DFT results

r2SCAN run on V_O near the a-HfO2/a-InGa3Zn2O8 interface, site with 2 Ga and 1 In neighbors in amorphous InGa3Zn2O8, 6.3 Å away from interface 1 (remark: one site in one model; one charge is only metastable; the glass itself may hold the carrier; a nearby site is lower; a lower state of another sort isn't counted; a lower structure may be missing; the same calculation in HSE06 missed its lab check) finished: trap energy ET − EV for the +2/+1 transition, with respect to the a-InGa3Zn2O8 valence band = 1.79 eV
TASK run on interstitial H near the a-Al2O3/a-InGa3Zn2O8 interface, amorphous Al2O3 layer, 2.6 Å away from interface 1, bonded to 1 oxygen when the charge is +1 and to 1 aluminum when it is -1 (remark: one site in one model; one charge is only metastable; the same calculation in HSE06 missed its lab check) finished: trap energy ET − EV for the +1/0 transition, with respect to the a-InGa3Zn2O8 valence band = 5.24 eV, trap energy ET − EV for the +1/-1 transition, with respect to the a-InGa3Zn2O8 valence band = 3.29 eV